| formula | symmetry | functional | net magnetic moment [μB per atom] |
|---|---|---|---|
| KTh2Te3 | P-3m1 | r2SCAN | 0.00 |
| vanadium sulfide (V<sub>2</sub>S<sub>3</sub>) | P2<sub>1</sub>/m | r²SCAN+rVV10 | 0.00 |